fluorinated α-Al2O3(0001), with 10.2 F per nm², reaction Al(Me2amd)* + 2 F* → Al vacancy + AlF2(Me2amd)(g) (Me2amd = N,N'-dimethylacetamidinate) at a top Al atom (originally bonded to 3 F and 3 O), in a rebuilt form of the surface, 1.37 nm² cell by ωB97M-V//r²SCAN+rVV10 (remark: not checked against measurements; the starting site has a lower form; the surface has many rebuilt forms, and lower ones may exist) → etch product desorption energy 5.49 eV
β-Ga2O3(010) slab with a fluorinated surface holding 11.6 F per nm², reaction GaI* + 2 F* → Ga vacancy + GaF2I(g) at a top Ga atom (originally bonded to 3 F and 2 O), 1.37 nm² surface cell by HSE06-D3(BJ)//r²SCAN+rVV10 (remark: not checked against measurements; the surface is metastable, as it has a lower form) → etch product desorption energy 4.64 eV
NiCl2 surface with (10-14) orientation, reaction Ni(NH3)* + 2 Cl* → Ni vacancy + NiCl2(NH3)(g) at a top Ni atom (originally bonded to 5 Cl), 1.44 nm² surface cell by RPBE//r²SCAN+rVV10 (remark: not checked against measurements) → etch product desorption energy 1.25 eV
bare amorphous HfO2, reaction Hf(hfac)4* + 4 H* (on O) → Hf vacancy holding 4 H + Hf(hfac)4(g) at a top Hf atom (originally bonded to 5 O), 1.19 nm² cell by rev-vdW-DF2//r²SCAN+rVV10 (remark: not checked against measurements; a state may be metastable; crowded by its periodic images; one patch of a glass that a learned potential made) → etch product desorption energy 1.84 eV
fluorinated monoclinic HfO2(-111), with 18.3 F per nm², reaction HfBr2* + 2 F* → Hf vacancy + HfF2Br2(g) at a top Hf atom (originally bonded to already come out onto the surface, 6.3 Å from its site, and has 6 F), in a rebuilt form of the surface, 1.31 nm² cell by HSE06-D3(BJ)//r²SCAN+rVV10 (remark: not checked against measurements; the surface has many rebuilt forms, and lower ones may exist; the surface is metastable, as it has a lower form) → etch product desorption energy 2.85 eV
LaF3(0001), reaction La(py)* + 3 F* → La vacancy + LaF3(py)(g) (py = pyridine) at a top La atom (originally bonded to 9 F), 1.33 nm² cell by RPBE//r²SCAN+rVV10 (remark: not checked against measurements) → etch product desorption energy 2.42 eV
fluorinated wurtzite ZnO(10-10) with 11.9 F/nm², reaction Zn(CH3)* + F* → Zn vacancy + ZnF(CH3)(g) at a top Zn atom (originally bonded to 4 F and 1 O), 1.34 nm² surface cell by rev-vdW-DF2//r²SCAN+rVV10 (remark: not checked against measurements; the surface is metastable, as it has a lower form) → etch product desorption energy 1.49 eV
fivefold-coordinated site on the α-AlF3 (01-12) surface, reaction Al(THF)* + 3 F* → Al vacancy + AlF3(THF)(g) at a top Al atom (originally bonded to 5 F), 1.92 nm² surface cell by r²SCAN+rVV10 (remark: not checked against measurements) → etch product desorption energy 5.98 eV